{"formula": "Na2Sr6Ni", "sg": "Fm-3m", "xc": "r²SCAN", "adhesion work on the Mg(0001) surface (r2SCAN meta-GGA) [J/m^2]": 0.81, "specific interfacial energy in contact with magnesium (0001) using the r2SCAN functional [J/m^2]": 0.09, "wetting ratio Wad/2γ with Mg(0001) (r²SCAN)": 0.667}
{"formula": "monoclinic As2Se3 (010)/cubic ZnSe2 (110) stack", "xc": "r²SCAN+rVV10 with HSE06 band edges", "valence band discontinuity ΔEv (positive if higher in As2Se3) [eV]": -0.612, "conduction band discontinuity ΔEc (positive if higher in As2Se3) [eV]": -0.300}
{"formula": "trigonal Te (10-10) with a trigonal TiTe2 (0001) overlayer", "xc": "r²SCAN+rVV10", "shortest interatomic distance across the interface [Å]": 3.46, "interface dipole barrier [eV]": 0.294}
{"formula": "cubic TiTc (110) with a cubic TiRu (110) overlayer", "xc": "r²SCAN+rVV10", "work per unit area to separate the interface into two free surfaces [J/m^2]": 6.17, "shortest interatomic distance across the interface [Å]": 2.61, "interfacial contact potential [eV]": -0.0525}
{"formula": "tetragonal Ca4Bi2O (001)/orthorhombic Bi2Al4O9 (010) stack", "xc": "r²SCAN+rVV10 with HSE06 band edges", "valence band discontinuity ΔEv (positive if higher in Ca4Bi2O) [eV]": 4.21, "conduction band discontinuity ΔEc (positive if higher in Ca4Bi2O) [eV]": 1.27}
{"formula": "rhombohedral Bi2Se3 (0001) with a cubic ScPd3 (111) overlayer", "xc": "r²SCAN+rVV10", "remark": "this method failed a lab check: work of separation", "work per unit area to separate the interface into two free surfaces [J/m^2]": 1.29}
{"formula": "tetragonal InGaSb2 (100) [zincblende (110)] with an orthorhombic GeS (001) overlayer", "xc": "r²SCAN+rVV10", "work per unit area to separate the interface into two free surfaces [J/m^2]": 0.357, "shortest interatomic distance across the interface [Å]": 2.57, "interface dipole barrier [eV]": 0.238}
{"formula": "bilayer with SbI3 on top of In2Se3-tet", "xc": "r²SCAN+rVV10", "Eb [meV/Å^2]": 10.5, "vdW gap width [Å]": 3.64, "interfacial dipole step ΔV [eV]": -0.0159}